{"formula": "PaAs₂", "sg": "P4/nmm, no. 129", "xc": "PBEsol, fully quasi-harmonic", "mean linear thermal expansion at 300 K in the full quasi-harmonic approximation by PBEsol [10⁻⁶/K]": 9.7}
{"formula": "ZnAl₇", "sg": "Fm3̄m, no. 225", "xc": "PBEsol, fully quasi-harmonic", "mean linear thermal expansion at 300 K in the full quasi-harmonic approximation by PBEsol [10⁻⁶/K]": 25.4}
{"formula": "zircon-type LuPO4", "sg": "I41/amd", "xc": "PBEsol, fully quasi-harmonic", "mean linear thermal expansion at 300 K in the full quasi-harmonic approximation by PBEsol [10⁻⁶/K]": 4.4, "lab value": "linear thermal expansion coefficient 6.2 10⁻⁶/K (zircon, 293 to 1273 K, dilatometer)"}
{"formula": "CaSeO₂", "sg": "P1, no. 1", "xc": "PBEsol, fully quasi-harmonic", "mean linear thermal expansion at 300 K in the full quasi-harmonic approximation by PBEsol [10⁻⁶/K]": 26.5}
{"formula": "LaTcSi₃", "sg": "I4mm, no. 107", "xc": "PBEsol, fully quasi-harmonic", "mean linear thermal expansion at 300 K in the full quasi-harmonic approximation by PBEsol [10⁻⁶/K]": 8.9}
{"formula": "Hf₅GaSn₃", "sg": "P6₃/mcm, no. 193", "xc": "PBEsol", "mean linear thermal expansion at 300 K in the full quasi-harmonic approximation by PBEsol [10⁻⁶/K]": 9.4, "share of the other modes' expansion at 300 K that stiffening modes cancel, by PBEsol [%]": 0.0}
{"formula": "Mo₄Ni₃Al₅B₄", "sg": "Pmmm, no. 47", "xc": "PBEsol", "mean linear thermal expansion at 300 K in the full quasi-harmonic approximation by PBEsol [10⁻⁶/K]": 9.0, "share of the positive part of the expansion at 300 K that modes with a negative Grüneisen parameter cancel, by PBEsol [%]": 1}
{"formula": "Ca₄Rh₆TlP₆", "sg": "Im3̄m, no. 229", "xc": "PBEsol", "mean linear thermal expansion at 300 K in the full quasi-harmonic approximation by PBEsol [10⁻⁶/K]": 12.4, "share of the other modes' expansion at 300 K that stiffening modes cancel, by PBEsol [%]": 0.0}
{"formula": "Th₄Os₃", "sg": "I4̄3d, no. 220", "xc": "PBEsol", "mean linear thermal expansion at 300 K in the full quasi-harmonic approximation by PBEsol [10⁻⁶/K]": 9.0, "share of the other modes' expansion at 300 K that stiffening modes cancel, by PBEsol [%]": 0.0, "mismatch with 8 × 10⁻⁶/K of the mean linear thermal expansion from 300 to 1000 K by PBEsol [10⁻⁶/K]": 0.6}
{"formula": "Cu₃Si₅P₈", "sg": "C2, no. 5", "xc": "PBEsol", "mean linear thermal expansion at 300 K in the full quasi-harmonic approximation by PBEsol [10⁻⁶/K]": 4.6, "share of the other modes' expansion at 300 K that stiffening modes cancel, by PBEsol [%]": 18}
{"formula": "Sr₃CaTl₁₂", "sg": "Im3̄m, no. 229", "xc": "PBEsol", "mean linear thermal expansion at 300 K in the full quasi-harmonic approximation by PBEsol [10⁻⁶/K]": 39.8, "share of the other modes' expansion at 300 K that stiffening modes cancel, by PBEsol [%]": 0.0, "adiabatic warming under pressure at 300 K by PBEsol [K/GPa]": 18.3}
{"formula": "LuNi₂In", "sg": "Fm3̄m, no. 225", "xc": "PBEsol", "mean linear thermal expansion at 300 K in the full quasi-harmonic approximation by PBEsol [10⁻⁶/K]": 15.5, "share of the other modes' expansion at 300 K that stiffening modes cancel, by PBEsol [%]": 0.0}
{"formula": "Ba₂HgBi", "sg": "Fm3̄m, no. 225", "xc": "PBEsol", "mean linear thermal expansion at 300 K in the full quasi-harmonic approximation by PBEsol [10⁻⁶/K]": 22.7, "share of the other modes' expansion at 300 K that stiffening modes cancel, by PBEsol [%]": 5, "adiabatic warming under pressure at 300 K by PBEsol [K/GPa]": 15.3}
{"formula": "Zr₃Cu₄Ge₂", "sg": "P6̄2m, no. 189", "xc": "PBEsol, fully quasi-harmonic", "mean linear thermal expansion at 300 K in the full quasi-harmonic approximation by PBEsol [10⁻⁶/K]": 11.0}
{"formula": "AlB2-type tantalum diboride", "sg": "P6/mmm, no. 191", "xc": "PBEsol, fully quasi-harmonic", "mean linear thermal expansion at 300 K in the full quasi-harmonic approximation by PBEsol [10⁻⁶/K]": 6.6, "lab value": "linear thermal expansion coefficient 8.2 10⁻⁶/K"}
{"formula": "AlB2-type ScB2", "sg": "P6/mmm", "xc": "PBEsol, fully quasi-harmonic", "mean linear thermal expansion at 300 K in the full quasi-harmonic approximation by PBEsol [10⁻⁶/K]": 6.0, "lab value": "linear thermal expansion coefficient 7.1 10⁻⁶/K (293 to 873 K, average over directions)"}
{"formula": "Lu₃Pd₃SbAs₂", "sg": "P6̄2m, no. 189", "xc": "PBEsol", "mean linear thermal expansion at 300 K in the full quasi-harmonic approximation by PBEsol [10⁻⁶/K]": 14.1, "share of the other modes' expansion at 300 K that stiffening modes cancel, by PBEsol [%]": 0.0}
{"formula": "CaPdHg₂In₂", "sg": "Pmma, no. 51", "xc": "PBEsol", "mean linear thermal expansion at 300 K in the full quasi-harmonic approximation by PBEsol [10⁻⁶/K]": 27.2, "share of the other modes' expansion at 300 K that stiffening modes cancel, by PBEsol [%]": 0.0}
{"formula": "La₃In₄Ge", "sg": "I4/mcm, no. 140", "xc": "PBEsol", "mean linear thermal expansion at 300 K in the full quasi-harmonic approximation by PBEsol [10⁻⁶/K]": 14.4, "share of the other modes' expansion at 300 K that stiffening modes cancel, by PBEsol [%]": 0.0, "mismatch with 21 × 10⁻⁶/K of the mean linear thermal expansion at 300 K by PBEsol [10⁻⁶/K]": 7.6}
{"formula": "Zr₃Sn", "sg": "Cmcm, no. 63", "xc": "PBEsol", "mean linear thermal expansion at 300 K in the full quasi-harmonic approximation by PBEsol [10⁻⁶/K]": 8.7, "share of the other modes' expansion at 300 K that stiffening modes cancel, by PBEsol [%]": 0.0}
{"formula": "Al₅Si₅C₆N₄", "sg": "P3m1, no. 156", "xc": "PBEsol", "mean linear thermal expansion at 300 K in the full quasi-harmonic approximation by PBEsol [10⁻⁶/K]": 2.7, "share of the other modes' expansion at 300 K that stiffening modes cancel, by PBEsol [%]": 5}
{"formula": "Er₂CBi", "sg": "P6₃/mmc, no. 194", "xc": "PBEsol", "mean linear thermal expansion at 300 K in the full quasi-harmonic approximation by PBEsol [10⁻⁶/K]": 14.9, "share of the positive part of the expansion at 300 K that modes with a negative Grüneisen parameter cancel, by PBEsol [%]": 0.0}
{"formula": "Al₃Ge₅Si₂As₂", "sg": "P4̄m2, no. 115", "xc": "PBEsol", "mean linear thermal expansion at 300 K in the full quasi-harmonic approximation by PBEsol [10⁻⁶/K]": 4.3, "share of the other modes' expansion at 300 K that stiffening modes cancel, by PBEsol [%]": 34}
{"formula": "K₂Mo₃As₃", "sg": "P6̄m2, no. 187", "xc": "PBEsol", "mean linear thermal expansion at 300 K in the full quasi-harmonic approximation by PBEsol [10⁻⁶/K]": 21.8, "share of the other modes' expansion at 300 K that stiffening modes cancel, by PBEsol [%]": 0.0, "adiabatic warming under pressure at 300 K by PBEsol [K/GPa]": 10.6}
{"formula": "Li₃DySb₂", "sg": "P3̄m1, no. 164", "xc": "PBEsol", "mean linear thermal expansion at 300 K in the full quasi-harmonic approximation by PBEsol [10⁻⁶/K]": 21.8, "adiabatic warming under pressure at 300 K by PBEsol [K/GPa]": 9.7}
{"formula": "Ba₃Mg₃CuHg₂", "sg": "P6̄2m, no. 189", "xc": "PBEsol", "mean linear thermal expansion at 300 K in the full quasi-harmonic approximation by PBEsol [10⁻⁶/K]": 28.5, "share of the positive part of the expansion at 300 K that modes with a negative Grüneisen parameter cancel, by PBEsol [%]": 1}
{"formula": "Ca2OsH6", "sg": "Fm-3m", "xc": "PBEsol, fully quasi-harmonic", "mean linear thermal expansion at 300 K in the full quasi-harmonic approximation by PBEsol [10⁻⁶/K]": 19.0}
{"formula": "SrTaN₂", "sg": "R3̄m, no. 166", "xc": "PBEsol", "mean linear thermal expansion at 300 K in the full quasi-harmonic approximation by PBEsol [10⁻⁶/K]": 10.7, "share of the other modes' expansion at 300 K that stiffening modes cancel, by PBEsol [%]": 0.0}
{"formula": "Tm₄IrHg₃", "sg": "P4/mmm, no. 123", "xc": "PBEsol", "mean linear thermal expansion at 300 K in the full quasi-harmonic approximation by PBEsol [10⁻⁶/K]": 14.3, "share of the positive part of the expansion at 300 K that modes with a negative Grüneisen parameter cancel, by PBEsol [%]": 0.0}
{"formula": "SrAg₄Cd₂", "sg": "I4/mmm, no. 139", "xc": "PBEsol", "mean linear thermal expansion at 300 K in the full quasi-harmonic approximation by PBEsol [10⁻⁶/K]": 24.8, "share of the other modes' expansion at 300 K that stiffening modes cancel, by PBEsol [%]": 0.0, "mismatch with 21 × 10⁻⁶/K of the mean linear thermal expansion at 300 K by PBEsol [10⁻⁶/K]": 0.0}
{"formula": "ErMg3", "sg": "Fm-3m", "xc": "PBEsol", "mean linear thermal expansion at 300 K in the full quasi-harmonic approximation by PBEsol [10⁻⁶/K]": 20.5, "share of the other modes' expansion at 300 K that stiffening modes cancel, by PBEsol [%]": 0.0, "adiabatic warming under pressure at 300 K by PBEsol [K/GPa]": 10.1}
{"formula": "Tl₃PbBi", "sg": "I4mm, no. 107", "xc": "PBEsol", "mean linear thermal expansion at 300 K in the full quasi-harmonic approximation by PBEsol [10⁻⁶/K]": 34.5, "share of the other modes' expansion at 300 K that stiffening modes cancel, by PBEsol [%]": 0.0, "adiabatic warming under pressure at 300 K by PBEsol [K/GPa]": 16.5}